Calculations on Mo at the Σ3 (112)[1-10] symmetric tilt grain boundary in fcc Ir (substituting for Ir 1.4 Å from the boundary plane, one solute atom per 0.72 nm²) with r2SCAN meta-GGA (remark: this method missed its lab check) yield a segregation energy relative to a substitutional site in bulk Ir (negative = favorable segregation) of 0.17 eV.

With r2SCAN meta-GGA, we obtain for Ag at the coincidence interface of Ir(111) with β-Si3N4(0001) (substituting on the most open Ir site, one solute atom per 1.60 nm², matched at 25:3 surface cells, rotated by 30°, Si3N4 strained by 3.2% and 3.2%) (remark: not checked against measurements; an idealized interface, with no sites tried inside the Si3N4) a segregation energy relative to a substitutional site in bulk Ir (negative = favorable segregation) of -1.30 eV.

Calculations on Zn at the Ir(111)/3C-SiC(111) coincidence interface with Si-terminated SiC (0.77 nm² of interface per solute atom, surface cell ratio 4:3, relative rotation 30°, residual SiC strain 1.9% / 1.9%) with r2SCAN meta-GGA (remark: not checked against measurements; an idealized interface, with no sites tried inside the SiC) yield an E_seg at the most favorable segregation site, relative to a substitutional site in bulk Ir (negative if bound) of -0.50 eV.

With r2SCAN meta-GGA, we obtain for Co at the coincidence interface of Ir(111) with N-terminated wurtzite AlN(000-1) (most stable interstitial site, one solute atom per 0.77 nm², matched at 4:3 surface cells, rotated by 30°, AlN strained by 1% and 1%) (remark: not checked against measurements; an idealized interface, with no sites tried inside the AlN) a segregation energy relative to a substitutional site in bulk Ir (negative = favorable segregation) of -0.27 eV.